stannite copper cadmium germanium sulfide by HSE06 -> mean electron mass 0.18 m_e
monoclinic GaB₄As₅ (space group Cm) by GGA-PBEsol -> mean electron mass 0.29 m_e
rhombohedral yttrium gallium aluminum nitride (Y₂Ga₂AlN₅) (space group R3m) by r²SCAN+rVV10 -> mean electron mass 0.20 m_e
rhombohedral radium strontium selenide (RaSrSe₂) (space group R3̄m) by r²SCAN -> mean electron mass 0.42 m_e
cubic lanthanum iron fluoride (LaFeF₆) (space group Fm3̄m) by r²SCAN (remark: doubtful) -> mean electron mass 5.74 m_e
trigonal rubidium tin phosphide (RbSnP) (space group P3m1) by LAK -> mean electron mass 0.16 m_e
Te2As2S (space group R-3m) by BEEF-vdW -> mean electron mass 0.10 m_e
monoclinic strontium palladium platinum hydride (Sr₂PdPtH₈) (space group C2/m) by r²SCAN+D3(BJ) -> mean electron mass 0.32 m_e
Ca6Si2SO (space group C2/m) by BEEF-vdW -> mean electron mass 0.29 m_e
MgPb2SSe2 (space group P-3m1) by GGA-PBEsol -> mean electron mass 0.24 m_e
tetragonal Al₃P₂As (space group P4̄m2) by SCAN+rVV10 -> mean electron mass 0.30 m_e
rhombohedral cesium hexafluoroiodate(V) (space group R3̄) by mBJ -> mean electron mass 4.00 m_e